Computed values

Compound, System, Functional, Bond length d(Ru-O) [angstrom], Shortest Ru-Ru bond distance [angstrom], Largest bonded Ru–Ru distance [angstrom], r(Ru_surf–Zr_ads) [angstrom]
Ru(0001)-(2×2) with 0.25 ML of O in hcp sites, "surface Ru atom (bonded to O and 9 Ru, and to Zr of the adsorbate; 1.2 Å below the adsorbate-free surface's top heavy atom) beside intact adsorbed ZrCl4, coverage 0.99 per nm²", r²SCAN+rVV10, 2.14, 2.53, 2.77, 2.74